Calculated properties

## Pd_i in amorphous Ti35Al15N50, relaxed from the largest voids, mean over sites
r2SCAN results
remark: this method missed its lab check; a learned potential made the glass; other atoms move most in some hops; the glass settled further at some sites; single hops understate the barrier to diffusion
minimum migration energy for one hop: 1.32 eV
dissolution energy at the saddle point of the lowest-barrier hop, relative to bulk Pd: 2.13 eV

## Be_i in amorphous Ru70Ta30, relaxed from the largest voids, mean over sites
RPBE on r²SCAN geometries results
remark: the same calculation in r2SCAN missed its lab check; a learned potential made the glass; some hops end in hardly any well; single hops understate the barrier to diffusion
minimum migration energy for one hop: 1.17 eV